crystal  space group  case  functional  average atomic volume from MBD-corrected PBE [Å3/atom]  PBE+MBD lattice energy [kJ/mol]
NF3  P63mc  scheme: MBD, parts: molecules  PBE+MBD  17.03  12.5